First-principles data

According to DFT (r2SCAN), CaTa6Sn6 (space group P6/mmm, No. 191) has a partial DOS of Ca 3d states at EF per eV and Ca atom of 0.24, a partial DOS of Ta 5d states at EF per eV and Ta atom of 0.57, a partial DOS of Sn 5s states at EF per eV and Sn atom of 0.018 and a partial DOS of Sn 5p states at EF per eV and Sn atom of 0.17.

According to r2SCAN+rVV10, AuSnF6 (space group P-1, No. 2) has a maximum sphere-projected spin moment of 0.62 μB.